Simulation summary

With r2SCAN+rVV10, we obtain for Rb2SeCl4 in P4/mmm a ΔEf of -1.51 eV/atom.